Computed values

Compound & Case & Theory & Remark & Optical effective mass along c (undoped host with as many electrons in rigid bands) [m_e] & Optical effective mass perpendicular to c (undoped host with as many electrons in rigid bands) [m_e] \\
\hline
anatase TiO₂ (I41/amd) with H at 1.56% of the O positions and a dopant density of 9.1 × 10²⁰ /cm³ & neutral dopants in a periodic supercell, undoped r2SCAN lattice parameters, without SOC & TASK on r2SCAN geometries & the same calculation in HSE06 missed its lab check & 6.26 & 0.638 \\
Ta-substituted α-Ga₂O₃ (R-3c) ([Ta] = 1.3×10²¹ cm⁻³, 3.12% of Ga sites) & neutral-dopant supercell, cell held at the pristine r2SCAN lattice, point symmetry 1 at the site, spin-orbit coupling omitted & LAK on r2SCAN geometries & the same calculation in HSE06 missed its lab check; another form is close in energy, and other methods may prefer it & 0.455 & 0.430 \\
wurtzite CdS (P63mc) with In on 2.78% of the Cd sites (5.5×10²⁰ cm⁻³) & periodic array of neutral dopants, at the undoped r2SCAN+rVV10 lattice, no spin-orbit coupling & LAK on r2SCAN geometries & the same calculation in HSE06 missed its lab check & 0.364 & 0.393 \\
InGaZnO4 (R3m) with Sb on 11.1% of the Zn sites (1.4×10²¹ cm⁻³) & crystal with Ga and Zn in separate layers, periodic array of neutral dopants, at the undoped r2SCAN lattice, site symmetry m, no spin-orbit coupling & LAK on r2SCAN geometries & the same calculation in HSE06 missed its lab check; another form is close in energy, and other methods may prefer it & 0.518 & 0.444 \\